Computed values

Sr2Pd4Sn3Ge (space group P-4m2, no. 115)
functional: r2SCAN
width of the hyperbolic region: 0.00 eV
avg. Im ε_inter for λ from 800 to 2500 nm: 40

Sc2Ni2Sn (space group P4/mbm, no. 127)
functional: r2SCAN
width of the hyperbolic region: 0.00 eV
avg. Im ε_inter for λ from 800 to 2500 nm: 37

Sr2IrPtIn4 (space group Amm2)
functional: r2SCAN
width of the hyperbolic region: 0.00 eV
avg. Im ε_inter for λ from 800 to 2500 nm: 29

Mo2Rh2Pt (space group C2/c, no. 15)
functional: r2SCAN
width of the hyperbolic region: 0.00 eV
avg. Im ε_inter for λ from 800 to 2500 nm: 73

Sr2Ag2Sn (space group P4/mbm, no. 127)
functional: r2SCAN
width of the hyperbolic region: 0.00 eV
avg. Im ε_inter for λ from 800 to 2500 nm: 34

MgAu2Ga2 (space group P6_3/mmc, no. 194)
functional: r2SCAN
width of the hyperbolic region: 0.00 eV
avg. Im ε_inter for λ from 800 to 2500 nm: 28

Sc3Au4Zn2 (space group C2/m, no. 12)
functional: r2SCAN
width of the hyperbolic region: 0.00 eV
avg. Im ε_inter for λ from 800 to 2500 nm: 38

Sc2RhAu (space group P4/mmm)
functional: r2SCAN
width of the hyperbolic region: 0.00 eV
avg. Im ε_inter for λ from 800 to 2500 nm: 18

Ca3GaAl3 (space group C2/m, no. 12)
functional: r2SCAN
width of the hyperbolic region: 0.00 eV
avg. Im ε_inter for λ from 800 to 2500 nm: 29

YNi3Ga2 (space group Cmmm, no. 65)
functional: r2SCAN
width of the hyperbolic region: 0.00 eV
avg. Im ε_inter for λ from 800 to 2500 nm: 30

SrPdGa3 (space group Cmcm)
functional: r2SCAN
width of the hyperbolic region: 0.00 eV
avg. Im ε_inter for λ from 800 to 2500 nm: 42

LaPtSi (space group I41md)
functional: r2SCAN
width of the hyperbolic region: 0.00 eV
avg. Im ε_inter for λ from 800 to 2500 nm: 36

YCu2Zn5 (space group Immm, no. 71)
functional: r2SCAN
width of the hyperbolic region: 0.00 eV
avg. Im ε_inter for λ from 800 to 2500 nm: 44

La2Au2Sn (space group P4/mbm, no. 127)
functional: r2SCAN
width of the hyperbolic region: 0.00 eV
avg. Im ε_inter for λ from 800 to 2500 nm: 33

La2Pd4InGa (space group P-3m1, no. 164)
functional: r2SCAN
width of the hyperbolic region: 0.00 eV
avg. Im ε_inter for λ from 800 to 2500 nm: 26

Li3Pd3Al2 (space group R3m, no. 160)
functional: r2SCAN
width of the hyperbolic region: 0.00 eV
avg. Im ε_inter for λ from 800 to 2500 nm: 40